Computed values

PET-OMat-S (machine-learned potential) predicts that Hg substituting for Cd (site 2 of 2) in Cd2GeSiP4 (I-4) (1 in 10) has a substitution energy of 0.59 eV.

r²SCAN gives In (I4/mmm, No. 139) a lattice constant a of 3.939 Å, a lattice constant c of 3.432 Å, a density of 7.160 g/cm³, a mean distance to the nearest neighbour of 3.272 Å and a mean distance from In to its 14 nearest neighbours of 3.485 Å. Experimentally, it has a = 3.25, c = 4.95 Å (A6, body-centred tetragonal cell) and a density of 7.31 g/cm³ (distorted ccp).

MACE-MPA-0+D3(BJ) (machine-learned potential) gives InAlTe2S (Cm) an energy of formation of -0.46 eV/atom.

GGA-PBEsol gives BaAu₂AgGa (I4̄m2, No. 119) a density of states within about 0.2 eV of the Fermi level of 0.393 states/eV per atom, a shear modulus (Hill average) of 12.22 GPa, a Young's modulus (Hill average) of 34.67 GPa, an elastic constant C11 of 81.12 GPa, an elastic constant C12 of 58.58 GPa and an elastic constant C13 of 69.00 GPa.